Computed values

Crystal; Space group; Method; Result
Na2Mg(SeO4)2·2H2O; P-1; r²SCAN; "elastic stiffness C45 0.4 GPa; elastic stiffness C46 -1.3 GPa; elastic stiffness C56 3.5 GPa"
La2HBr3; C2/m; r2SCAN+rVV10; "energy above hull (E_hull) 53 meV per atom; cohesive energy E_c 4.25 eV atom⁻¹; density 5.05 g/cm^3"
Ba4SnTe5; I4/mmm; r2SCAN+rVV10; "VBM-referenced center of mass of the occupied Te 5s partial DOS -9.79 eV; Te 5p PDOS per atom integrated over occupied states 5.2; VBM-referenced center of mass of the occupied Te 5p partial DOS -1.38 eV"
Ca3Co4O9; P1; r2SCAN+U shifted to the HSE06 gap; "n(589 nm) at 28° from the b axis 2.10; principal refractive index at 589 nm (axis inclined 33° to c) 2.11; refractive index at 589 nm in a direction 13° from the a axis 2.19"